Computed values

a Ge dangling bond (backed by three Ge) near the interface of GeO2 on Ge(001), 1.5 Å into the Ge from interface 2, total charge 0, reaction: Ge• + H2 → Ge-H + H
functional: r2SCAN+rVV10
remark: one path at one site in one model; the released atom ends up bonded, not free; not checked against measurements
energy of the transition state relative to the neutral dangling bond alone and H2 in the gas: 0.92 eV
reaction energy from separated reactants to separated products: 1.54 eV

near-interface Ga dangling bond with three N back-bonds at SiO2 on both polar faces of GaN, 0.7 Å into the GaN from interface 1, the Ga face, (0001), of GaN against SiO2, total charge 0, reaction: Ga• + H2 → Ga-H + H
functional: r2SCAN
remark: one path at one site in one model; the released atom ends up bonded, not free; not checked against measurements
energy of the transition state relative to the neutral dangling bond alone and H2 in the gas: 1.17 eV
energy of the final state relative to the neutral dangling bond alone and H2 in the gas: 0.53 eV
reaction energy from separated reactants to separated products: 1.28 eV

near-interface Ga dangling bond with three N back-bonds at Si3N4 on both polar faces of GaN, 0.6 Å into the GaN from interface 1, the Ga face, (0001), of GaN against Si3N4, total charge 0, reaction: Ga• + H2 → Ga-H + H
functional: LC-ωPBE
remark: one path at one site in one model; a route with other bond changes is lower; the released atom ends up bonded, not free; an end point may not be fully relaxed; more than one step, with one saddle converged; not checked against measurements
energy of the transition state relative to the neutral dangling bond alone and H2 in the gas: 1.51 eV

an N dangling bond (backed by three Ga) near the interface of HfO2 on GaN(0001), 1.1 Å into the GaN from interface 2, the N face, (000-1), of GaN against HfO2, total charge 0, reaction: N• + H2 → N-H + H
functional: RPBE
remark: one path at one site in one model; the released atom ends up bonded, not free; no saddle lies above both ends; not checked against measurements
energy of the transition state relative to the neutral dangling bond alone and H2 in the gas: 1.16 eV

a Si dangling bond (backed by three Si) near the interface of HfSiO4 on Si(001), 0.5 Å into the Si from interface 2, the lower (001) face of Si against HfSiO4, total charge 0, reaction: Si• + H2 → Si-H + H
functional: LC-ωPBE
remark: one path at one site in one model; the released atom ends up bonded, not free; an end point may not be fully relaxed; more than one step, with one saddle converged; the same calculation in HSE06 missed its lab check
energy of the transition state relative to the neutral dangling bond alone and H2 in the gas: 1.18 eV

N dangling bond (backed by two Al and one Ga) near the interface of Si3N4 on the polar faces of Al0.25Ga0.75N, 0.8 Å into the Al0.25Ga0.75N from interface 2, the N face, (000-1), of Al0.25Ga0.75N against Si3N4, total charge 0, reaction: N• + H2 → N-H + H
functional: LC-ωPBE
remark: one path at one site in one model; the released atom ends up bonded, not free; not checked against measurements
energy of the transition state relative to the neutral dangling bond alone and H2 in the gas: 0.47 eV
reaction energy from separated reactants to separated products: -0.41 eV